When In<sub>6</sub>AlP<sub>5</sub>As<sub>2</sub> (R3m, #160) is calculated with PET-OMat-S (machine-learned potential), the G<sub>H</sub> is 30.66 GPa, the polycrystalline Young's modulus (Hill) is 78.17 GPa, the elastic stiffness constant C<sub>11</sub> is 104.7 GPa, the elastic stiffness constant C<sub>12</sub> is 37.09 GPa, the elastic stiffness constant C<sub>13</sub> is 30.82 GPa and the elastic stiffness constant C<sub>33</sub> is 113.4 GPa.

We ran r2SCAN on PtGe2 (Pnnm) (-1% biaxial strain in the (001) plane) and found that its lowest zone-centre optic mode frequency (negative when imaginary) is 80.59 cm^-1.